Computed values

At the DFT-r2SCAN level, tetragonal K$_{2}$PoI$_{6}$ (I4/m) shows a formation energy from the elements of -1.1 eV/atom. As measured, CdO (Fm-3m) has a smallest direct gap of 2.2 eV. At the GAM level, CdO (P63/m) shows a theoretical E$_{g}$ (direct) of 0.291 eV. At the DFT-r2SCAN level, tetragonal HgAg$_{2}$SiS$_{4}$ (I$\bar{4}$2m) shows a m$_{h}$* (harmonic average over directions) of 0.936 m0. According to DFT-PBEsol, tetragonal CoCs$_{2}$ClF$_{5}$ (I4mm) (remark: doubtful) has an average volume per atom of 21 A^3/atom.